Calculated properties

- Tl<sub>5</sub>Sn<sub>3</sub> (P4/mmm, no. 123): DFT (LDA) E<sub>f</sub> 0.0 eV per atom
- CaBeNH (P3m1): DFT-HSE06 compression modulus 89 GPa
- TiTaNiAl<sub>5</sub> (P2, no. 3): DFT-HSE06 D(E) averaged from about 0.2 eV below to about 0.2 eV above E<sub>F</sub> 0.424 states/eV per atom
- HfZn<sub>3</sub>AlGa<sub>2</sub> (C2/m, no. 12), C2/m-type order, 33% pairs of dissimilar atoms: DFT-HSE06 (remark: doubtful: it includes the strain energy of another functional's geometry) E<sub>f</sub> -0.2 eV per atom
- Mn<sub>3</sub>FeAl<sub>4</sub> (P4/mmm, no. 123): DFT-PBEsol net spin moment 0.8 μB per atom
- GaAl7P2As6 (Pm): OFR2 (remark: doubtful) electron band mass 0.34 m₀
- Sc<sub>3</sub>Pd<sub>2</sub>Al<sub>4</sub> (P-6, no. 174): PET-OMAD-S (machine-learned potential) E<sub>f</sub> -0.7 eV per atom
- Ba<sub>2</sub>AlNbO<sub>6</sub> (Fm-3m, no. 225), +2% (111) biaxial strain, out-of-plane dimension fixed: DFT-PBEsol (remark: doubtful: the result may have an error that comes from the set-up or the analysis) electron band mass 1.03 m₀
- SrZn<sub>6</sub> (P4/mmm, no. 123): DFT (LDA) D(E) averaged from about 0.2 eV below to about 0.2 eV above E<sub>F</sub> 0.506 states/eV per atom
- ordered CdS<sub>0.75</sub>Te<sub>0.25</sub> (C2/m, no. 12): PET-OMat-S (machine-learned potential) compression modulus 56 GPa
- Pb<sub>7</sub>SnSe<sub>8</sub> (Fm-3m, no. 225): GFN1-xTB (tight binding) V/N 25 Å³/atom
- NbSnS<sub>2</sub>Se<sub>2</sub> (C2/m, no. 12), shear strain of +1.5% between the [010] and [001] directions: HSE06+D3(BJ) D(E) averaged from about 0.2 eV below to about 0.2 eV above E<sub>F</sub> 0.319 states/eV per atom, energy relative to the unstrained structure 0.692 meV atom⁻¹, tangential stress 0.678 GPa
- Ti<sub>2</sub>Ag<sub>2</sub>CoCuAl<sub>2</sub> (P-4m2, no. 115), using the Ti<sub>2</sub>Rh<sub>2</sub>CoCuAl<sub>2</sub> cell parameters: DFT-PBEsol calculated bandgap energy 0.0 eV
- TaMo<sub>8</sub> (I4/mmm, no. 139): EAM (force field) V/N 16 Å³/atom
- LuCo<sub>2</sub>As<sub>2</sub> (I4/mmm, no. 139): DFT-HSE06 D(E) averaged from about 0.2 eV below to about 0.2 eV above E<sub>F</sub> 0.231 states/eV per atom, spin polarization near the Fermi level 0.54 %, largest on-site spin moment 1.117 μB
- W<sub>4</sub>CuAgGa<sub>2</sub> (Pm, no. 6), -1.5% isotropic strain within the (001) plane: DFT-r2SCAN calculated bandgap energy 0.0 eV
- Sn<sub>3</sub>Br<sub>4</sub>I<sub>2</sub> (P-3m1, no. 164), +1% isotropic strain within the (0001) plane: DFT (LDA) (remark: doubtful) hole conductivity effective mass (directional harmonic mean) 1.050 m₀
- FeNi<sub>6</sub>Ge (P4/mmm, no. 123), under uniaxial strain of +0.8% in the [001] direction: DFT (LDA) D(E) averaged from about 0.2 eV below to about 0.2 eV above E<sub>F</sub> 0.780 states/eV per atom, spin polarization near the Fermi level -34.90 %, largest on-site spin moment 2.766 μB
- ZnNbVO<sub>6</sub> (Cm, no. 8): PET-OMat-S (machine-learned potential) V/N 12 Å³/atom
- HfTi<sub>2</sub>C<sub>2</sub> (P3m1, no. 156), at 10 gigapascals: MN15-L calculated bandgap energy 0.0 eV
- CsGaBr<sub>6</sub> (P1, no. 1): EV93 (remark: doubtful) electron band mass 3.14 m₀
- ordered Hf<sub>0.5</sub>Ti<sub>0.5</sub>S<sub>1.25</sub>Se<sub>0.75</sub> (Pm, no. 6): SCAN (remark: doubtful: it includes the strain energy of another functional's geometry) E<sub>f</sub> -1.5 eV per atom
- C3H6N8 (P-1), +1% biaxial strain in the (001) plane: rVV10 (remark: doubtful) hole conductivity effective mass (directional harmonic mean) 2.794 m₀
- Ir<sub>7</sub>Co (I4/mmm, no. 139): DFT-r2SCAN V/N 14 Å³/atom